Calculated properties

* amorphous In-Zn-O with In:Zn = 2:1, O atom (neighbours Zn at 2.10 Å (which has 4 O), In at 2.13 Å (5 O), In at 2.15 Å (6 O), In at 2.21 Å (6 O)), defect-free, melt-quenched sample 2, broadened by 1 eV, energy scale aligned to the experimental peak of ZnO: r2SCAN with a full core hole (remark: such values missed their lab check; a learned potential made the glass) O K-edge absorption threshold (taken at a cross-section of 0.25 Mb) 531.52 eV, center of gravity of the O K-edge absorption from 528 to 548 eV 538.31 eV, 1st peak energy in O K-XANES (of 3 peaks) 533.4 eV, O K-edge absorption peak energy (2nd of 3 peaks) 538.1 eV, hν at O K-edge XAS peak 3 of 3 540.5 eV
* Zn-substituted perovskite SrZrO3 (1 Zn on Sr sites per 8 formula units), no residual stress, S.G. Pm, a ≤ b ≤ c in the pseudocubic frame: DFT-LDA (remark: the same calculation in PBEsol on the r2SCAN+rVV10 structure missed its lab check) optical relative permittivity parallel to a 4.75, optical dielectric constant along the b axis 4.66, optical-frequency dielectric constant for E ∥ c 4.63
* amorphous Ga-Zn-O with Ga:Zn = 2:1, Ga atom (bonded to 4 O; 2.35 Å from the defect) at an O vacancy holding two H (charge +2; as one H on metal and a hydroxyl; the missing O was bonded to 2 Ga and 1 Zn; nearest metals Ga at 1.7 Å, Zn at 2.0 Å, Ga at 2.5 Å, Zn at 2.9 Å and Ga at 3.1 Å): r²SCAN (remark: such values missed their lab check; a learned potential made the glass; includes a lasting rearrangement of the glass) quadrupole interaction constant C_Q of the ⁷¹Ga nucleus 15.1 MHz, η (EFG) 0.83
* amorphous InGaZnO4 surface model (OH coverage = 6.9 nm⁻²), band of the Ga-O stretch of O bonded to two Ga and two Zn (one mode per cell) at the reacting site before the step O-H* + O-ZnEt* → (O)2Zn* + C2H6 (earlier: ZnEt2 binds at O-H and loses Et as C2H6), in-plane cell area of 1.2 nm²: r2SCAN+rVV10 (remark: one small patch, and a learned potential made the glass; less sure, as it couples to atoms that were held) relative contribution of the named vibration to the band 64 %
* interstitial O near the interface in model 2 of a-SiO2 on a-InGaZnO4, in a-SiO2 1.9 Å from interface 2, bound to 1 O at charge +1, to 1 In + 1 Si at charge -2, Fermi energy at the a-InGaZnO4 valence-band edge, against the isolated O2 molecule: r²SCAN (remark: one site in one model; not checked against measurements) E_form(q = +1) 0.78 eV, E_form(q = 0) 1.19 eV
* hafnium mononitride (Fm-3m), Ar interstitial migration, in its equilibrium configuration Ar kicks out a host N atom and occupies its site: r2SCAN+rVV10 + harmonic transition-state theory on rescaled r2SCAN geometries and vibrations (remark: not checked against measurements; the small cell strains the interstitial, raising its energy; the small cell strains the saddle, raising its energy; one saddle of the network is mostly a move of host atoms, with an assumed prefactor; most of the impurity would be trapped at vacancies, so a measured diffusivity would be lower) common logarithm of the diffusion constant in m² s⁻¹ at 100 °C -36.0, common logarithm of the diffusion constant in m² s⁻¹ at 400 °C -23.0, common logarithm of the diffusion constant in m² s⁻¹ at 800 °C -16.9, Arrhenius activation energy Ea of diffusion at 400 °C 2.17 eV, common logarithm of the diffusion frequency factor D₀ in m²/s at 400 °C -6.7
* first intermediate in the aqueous cleavage of the Sc-O bond of Sc(OH)2(H2O)-OSi(OH)3 (a cluster model of a silicate of Sc) by HCl, 3 further explicit waters, etchant at 1 mol/L, its parts already together, a path on which the metal first binds the new group; at this point: with the bond whole and a new group other than water on the metal: B3LYP-D4/C-PCM Sc–O distance to the leaving group 1.987 angstrom, Sc-Cl bond length (entering group) 2.467 angstrom, angle between the newly formed bond and the leaving-group bond 97 deg
* Au(C3H4N2)2(H2O)2³⁺ (aq), square planar, singlet, ligand bound by 2 ring N, protonated at ring N ×2; ligand, in any protonation state: pyrazole: ωB97M-V/SMD//B3LYP-D4 with no outer waters Wiberg bond order of the Au–N(ring) bond 0.52, Wiberg index of the gold–water bond 0.32
* bixbyite indium(III) oxide, defect pair of a Zn-for-In substitution and a vacancy on the In sublattice, first In site 6-coordinate by O, mean 2.18 Å, second In site 6-coordinate by O, mean 2.19 Å, spin-only moments 4 μB (charge +2) and 3 μB (charge +1): DD-r2SCAN (remark: the same atoms are lower as another defect; the spin is unsure; from an extrapolated curve; such barriers missed their lab check, and real ones can be far lower) height of the crossing point above the initial-state minimum in the configuration coordinate diagram, electron capture at q = +2 0.38 eV
* rutile-structured TiO2 with Dy-for-Ti and F-for-O substitutions (1 and 1, respectively, per 16-f.u. supercell), lowest in energy of the arrangements tried, relaxed to σij = 0, Cm space group, indexed on the ideal rutile cell with a ≤ b: r2SCAN+rVV10 (remark: not checked against measurements; the rutile cell can't hold a distortion that may lower it; the cell is polar, so this may be a frozen ferroelectric's response; undoped rutile TiO2 comes out much too soft; includes local shifts around the defects) formal-charge ionic polarization 9.0 μC/cm²
* (Zn, Sn)-codoped w-GaN with Zn on 25% and Sn on 25% of cation sites, zero external stress, single Ga24Zn12Sn12N48 SQS cell, lowest-lying free (unconstrained) switching path found, 48-f.u. cell: HSE06 on r2SCAN+rVV10 geometries (remark: not checked against measurements) ferroelectric switching barrier 94.7 meV per formula unit
* amorphous SiO2 with 4.1 OH per nm², band of the Si-O stretch of O bonded to Hf and Si (mixed with the bend of OH bonded to Hf and Si; Si-O stretch of OH bonded to Si; the lower in wavenumber of 2 such; one mode per cell) at the reacting site before the step O-H* + (O)2HfCl2* → (O)3HfCl* + HCl (earlier: HfCl4 binds at O-H and loses Cl as HCl, then the grafted group loses Cl as HCl to another O-H), 1.5 nm² cell: rev-vdW-DF2 (remark: not checked against measurements; one small patch, and a learned potential made the glass) infrared intensity per cell for polarization perpendicular to the surface 12 km/mol
* amorphous In-Ga-Zn oxide (In:Ga:Zn = 2:3:1), Zn atom (neighbours O at 1.85, 1.89, 2.07 and 2.13 Å; nearest metal Zn at 2.75 Å), defect-free, quenched sample 8: LAK ΔSCF on r2SCAN geometries (remark: not checked against measurements; a learned potential made the glass) Zn 2p BE shift vs. mean Zn BE of the defect-free film 0.25 eV
* ordered Ga0.75Al0.25P (P-43m), K-for-Al substitution, ordered alloy: HSE most positive stable charge state 1 e, minimum stable charge state -2 e
* short-circuited Ru(0001)/Pca2_1-ZrO2(111)/Ru(0001) heterostructure, 6 cation planes thick, hcp Ru strained to fit the film, abrupt single-domain model, polarization counted from cubic fluorite, with 1/2 N added for each outermost cation at its top interface, polarized toward the top interface, at the interface that the polarization points toward: r2SCAN+rVV10 (remark: not checked against measurements) area-normalised count of contacts from film zirconium to electrode ruthenium 28.4 per nm², minimum d(Zr–Ru) across the interface (film Zr, electrode Ru) 2.86 angstrom, mean separation of film Zr and electrode Ru atoms in contact across the interface 3.39 angstrom
* tantalum hemicarbide (P-3m1), vacancy-mediated Cr diffusion, substitutional on the Ta site, paired with V_Ta: PBEsol on r2SCAN geometries (remark: the same calculation in r2SCAN missed its lab check) diffusion activation energy at constant vacancy concentration 3.03 eV
* otherwise H-covered Si(110), band of the bend of SiH bonded to three Si (the higher in wavenumber of 2 such; 2 modes per cell) at the reacting site after the step Ge2H6(g) → GeH3* + GeH3* (at two bonded surface atoms (bare Si and bare Ge)), 1.3 nm² cell: r2SCAN+rVV10 (remark: not checked against measurements; the product may have lower forms) infrared intensity per cell for polarization perpendicular to the surface 0.1 km/mol
* thermal ALD of CuAl on Al/Cu-terminated η2-CuAl(001) (axes b < c < a) from Cu(P(CH3)3)Cp, then Al(CH3)3, doses: 10 Pa for 2 s then 100 Pa for 10 s, with 5 s purges: a mean-field microkinetic model on r2SCAN+rVV10//rev-vdW-DF2 (worse than guessing on published processes) (remark: this model missed its lab check; the precursor already loosens a ligand as it lands; the model has no sink for the precursor's carbon, so any that stays limits growth; saturation is unsure, as dense layers rebuild the surface; no growth of CuAl; that may be false, as this functional puts deposition too far uphill; not yet steady) net Al GPC at 100 °C -0.012 atoms/nm², net Cu GPC at 100 °C 0.045 atoms/nm²
* monoclinic zirconium dioxide (P2_1/c), vanadium-for-Zr substitution, N↑ − N↓ equivalent to 1 μB at q = +2 and 0 μB at q = +1: HISS (remark: the same atoms are lower as another defect; the host itself traps this carrier about as well; this method missed its lab check) charge-state transition level (+2/+1) referenced to the VBM 0.90 eV, charge-state transition level (+2/+1) under the CBM 5.24 eV
* amorphous In-Zn oxide (In:Zn = 1:1), In atom (bonded to 5 O; 2.84 Å from the defect) at interstitial H (charge +1; as a hydroxyl; nearest metals In at 2.6 Å, In at 2.7 Å, In at 2.7 Å, In at 2.8 Å and In at 2.9 Å): r²SCAN (remark: not checked against measurements; a learned potential made the glass; without the cell's charged background, about 0.2 eV higher per unit of positive charge; with the core hole its sign may differ) ΔEB(In 1s, initial state) with respect to the pristine-film In average 0.12 eV, initial-state contribution to the In 1s binding energy shift, referenced to the same atom with no defect present 0.12 eV
* wurtzite zinc(II) oxide (P6_3mc), Sb-for-Zn substitution, N↑ − N↓ equivalent to 1 μB at q = +2 and 0 μB at q = +1: HISS (remark: one charge is never the lowest (negative U); this method missed its lab check) charge-state transition level (+2/+1) referenced to the VBM 1.94 eV, charge-state transition level (+2/+1) under the CBM 1.52 eV
* 4H-polytype SiC(0001) with every topmost Si atom bearing one OH, ordered monolayer of the aminosilane C6H17NSi (O-H* + R-SiMe2(NMe2) → O-SiMe2R* + HNMe2, R = ethyl), Γ = 3.05 molecules nm⁻², 1/cell: r2SCAN+rVV10 on rev-vdW-DF2 geometries (remark: not checked against measurements; on the hexagonally stacked one of this polytype's two terraces) grafting energy per molecule from the vapour onto the ungrafted surface (favourable when negative) -0.53 eV
* the reaction Si2H6* + F* → SiH3SiH2* + HF* on Si-terminated PtSi(011) (axes b < a < c) precovered with 5.1 F per nm², 1.58 nm² cell: harmonic transition-state theory on optB88-vdW//rev-vdW-DF2 (remark: the same calculation in rev-vdW-DF2 missed its lab check on clean surfaces' barriers; it may split as it lands; the surface itself rearranges; only an estimate, as no saddle converged) log10 k_fwd (s⁻¹ per site, unit coverages) at 200 °C -7.9, log10 k_fwd (s⁻¹ per site, unit coverages) at 300 °C -4.6, log10 k_fwd (s⁻¹ per site, unit coverages) at 400 °C -2.2
* ferroelectric orthorhombic hafnia, defect pair of a Si-for-Hf substitution and a Si-for-Hf substitution, charge -2, C1 symmetry, local vibrational mode: the highest of 7: r²SCAN (remark: its lab check passed, but had no case like this) ω_harm 963 cm-1, mode wavenumber in the harmonic approximation when both Si atoms in the defect are ³⁰Si rather than ²⁸Si 951 cm-1
* BPSG with an atomic ratio B:P:Si = 3:2:14 (modeled as Si28B6P4O75), one triplet O2 molecule, at one cell's bottleneck, in a ring of 5 Si, 3 B, 2 P and 10 O atoms, centred 2.05 Å from the nearest atom of the undisturbed glass, closest contact O to B 2.48 Å: r2SCAN+rVV10 (remark: the glass is a bond-switching model; the search can miss sites where the gas takes an electron or reacts) jump length across the barrier 4.2 angstrom, greatest start-to-end displacement of an atom of the glass matrix in the activated hop 0.6 angstrom, single-hop migration barrier from the shallower site (coarser settings) 0.34 eV, diffusion barrier of that individual hop from its more stable site, with coarser settings 0.69 eV
* a single Sn adatom on monolayer 1T-PtS2: r2SCAN+rVV10 (remark: may depend on the cell and k-mesh) shortest distance to an S atom at the transition state of the lowest-barrier hop 2.63 angstrom, elevation above the unadsorbed surface's outermost atom at the activated state of the easiest hop 1.84 angstrom, Bader charge at the saddle point for the most favorable hop 0.90 e, absolute value of the Hirshfeld-projected spin moment on the adatom, easiest-hop TS 0.25 μ_B
* wurtzite gallium(III) nitride (P6_3mc), defect pair of an Al-for-Ga substitution and a Be-for-Ga substitution, charge 0, spin 1/2, about Cs symmetry, nucleus: N with 4 Ga at 1.95 Å, 2.99 Å from the atom with the most spin, mean of 2 alike: PBEsol on HSE06 geometries a_iso(¹⁴N) 2.77 MHz, nitrogen-14 anisotropic hyperfine parameter (A∥ − a)/2 2.84 MHz, quadrupolar coupling constant CQ for nitrogen-14 0.26 MHz, Voronoi spin population of the atom 0.053 electrons
* rhodium metal (Fm-3m), self-supporting film (orientation (100), thickness 1.14 nm), 6-atomic-layer slab, ordered Cl adsorption on the top side at a coverage of 6.9 × 10¹⁴ atoms/cm², conduction along [001] at 300 K: r²SCAN (remark: not checked against measurements; magnetic here, unlike the bulk, perhaps spuriously; functionals differ widely on its moments) ballistic conductance per unit width at E − EF = -0.2 eV 21.2 G₀/nm, ballistic conductance per unit width at E − EF = -0.1 eV 21.1 G₀/nm, ballistic conductance per unit width at E − EF = +0.1 eV 21.7 G₀/nm, ballistic conductance per unit width at E − EF = +0.2 eV 21.2 G₀/nm
* gaseous Ga(OH)(Me-amd)2, name: bis(N,N'-dimethylacetamidinato)(hydroxo)gallium: binary-encounter-Bethe (BEB) theory on G0W0 levels//ωB97X-D3(BJ) (remark: not checked against measurements) electron-impact ionization rate constant (Maxwellian EEDF, Te = 2 eV) 1.4e-15 m³/s, electron-impact ionization rate constant (Maxwellian EEDF, Te = 3 eV) 9e-15 m³/s, electron-impact ionization rate constant (Maxwellian EEDF, Te = 5 eV) 5.2e-14 m³/s, electron-impact ionization rate constant (Maxwellian EEDF, Te = 10 eV) 2.6e-13 m³/s
* gaseous RhHF2, name: difluorohydridorhodium: binary-encounter-Bethe (BEB) theory on G0W0 levels//ωB97X-D3(BJ) (remark: not checked against measurements) electron-impact ionization rate constant (Maxwellian EEDF, Te = 2 eV) 8.4e-17 m³/s, electron-impact ionization rate constant (Maxwellian EEDF, Te = 3 eV) 9.1e-16 m³/s, electron-impact ionization rate constant (Maxwellian EEDF, Te = 5 eV) 7.4e-15 m³/s, electron-impact ionization rate constant (Maxwellian EEDF, Te = 10 eV) 4.5e-14 m³/s
* methyl-terminated OSG (SiCOH) with Me/Si = 1.0 (Si22C22O33H66 cell), reaction Si-CH3 + HBr → Si-Br + CH4 of one molecule with one Si-CH3 bond, scissile bond of 1.85 Å chosen to give a low-energy transition structure, attacked Si center bearing 2 O and 2 C, departing C bearing 3 H and 1 Si, angled 111°, 111° and 113° from that bond: rev-vdW-DF2 on r2SCAN+rVV10 geometries (remark: barely checked against measurements; the glass is a bond-switching model; probably about 0.2 eV too low, to judge by coupled cluster on molecules) energy of the transition state with respect to the separated reactants (free molecule and glass) 1.00 eV, activation energy relative to the molecule's lowest-energy state next to the bond 1.31 eV
* ordered In0.25Al0.75P (P-43m), W-for-In substitution, ordered alloy: r2SCAN with HSE06 band edges (remark: spin-orbit coupling matters here, and is left out; less sure for a partly filled d or f shell; the host's gap may be too narrow) charge-state transition level (+1/0) referenced to the VBM 1.63 eV, charge-state transition level (+1/0) under the CBM 0.77 eV, charge-state transition level (0/-1) referenced to the VBM 2.16 eV, charge-state transition level (0/-1) under the CBM 0.24 eV